| Formula | Case | Theory | Remark | Co 2p3/2 binding energy (referenced to the Fermi level, calibrated to one measured line) [eV] |
|---|---|---|---|---|
| clean Co(0001) | surface Co atom (bonded to H and 9 Co, and to C of the adsorbate; 0.1 Å above the adsorbate-free surface's top heavy atom) beside intact adsorbed AlMe2Cl, 1.19 nm⁻² coverage | PBEsol ΔSCF on r2SCAN+rVV10 geometries | its lab check passed, but had no case like this; partly dissociated, with a bond stretched by over 18%; its calibration, in a metal, may not carry over; at best metastable, as a reacted form is lower; about the mean of a spin-split line | 778.20 |